DFT results

Q: What does r²SCAN give for Li2Gd3Mg13Ru2 (Pmmm)?
A: The magnetic moment per atom is 0.36 Bohr magnetons per atom.

Task: estimate the r2SCAN+rVV10 result for monoclinic Mn2O(OH)Br2 (Pm).
Answer: magnetic moment per atom 0.00 Bohr magnetons per atom

Task: estimate the r2SCAN+U+rVV10 result for tetragonal CsW2Cl7 (I4/mmm).
Answer: density ρ 5.01 g cm⁻³ and formation energy ΔEcp relative to the most competing phases 225 meV atom⁻¹

Q: What does r2SCAN+U give for tetragonal CrF2 (I4/mcm)?
A: The maximum local magnetic moment is 2.88 Bohr magnetons, the net magnetization is 0.00 T and the energy gain of the FM state over the most stable alternative spin configuration is -130.1 meV per magnetic atom.
Experiment gives CrF2 (distorted rutile, P21/c) an ordered moment of 4 μB (for Cr).

Q: What does r²SCAN give for Rb(ClO4)Ne (P63mc)?
A: The magnetic moment per atom is 0.00 Bohr magnetons per atom.

Q: What does r²SCAN give for tetragonal Lu2Fe2Ga11 (P4/mmm)?
A: The E_f is -0.23 eV/atom.

Task: estimate the DD-RSH-CAM with spin-orbit coupling result for elpasolite Cs2NaLuBr6.
Answer: calculated DD-RSH-CAM Eg(min. direct) − Eg(fundamental) 0.00 eV

Q: What does GGA-PBE give for triclinic VBO3 (P-1)?
A: The calculated Eg is 0.22 eV.

Task: estimate the DD-r2SCANH with spin-orbit coupling result for triclinic B5SeS4 (P-1).
Answer: calculated Eg 3.60 eV

Task: estimate the r²SCAN result for orthorhombic MgNi8 (Cmmm).
Answer: maximum local magnetic moment 0.84 Bohr magnetons, net magnetization 0.58 T, magnitude of the spin polarisation P at the Fermi energy 66 % and energy gain of the FM state over the most stable alternative spin configuration 18 meV per magnetic atom

Q: What does GGA-PBE give for rhombohedral BaPtF6 (R-3)?
A: The volume is 15.3 A^3/atom.

Task: estimate the r2SCAN+D4 result for tetragonal AcOBr (P4/nmm).
Answer: calculated Eg 4.63 eV

Q: What does r2SCAN+U+rVV10 give for orthorhombic MoOBr2 (Immm)?
A: The volume is 22.7 A^3/atom.

Q: What does HSE06 give for rhombohedral Ba2Si2O5Cl2 (R32)?
A: The calculated smallest direct gap is 6.43 eV.

Task: estimate the HSE06 result for full-Heusler Ba2AuSb.
Answer: calculated smallest direct gap 1.34 eV

Q: What does r²SCAN give for hexagonal CsCr3S3 (P63/m)?
A: The density ρ is 3.87 g cm⁻³, the formation energy ΔEcp relative to the most competing phases is -26 meV atom⁻¹ and the cohesive energy (E_coh) is 3.87 eV/atom.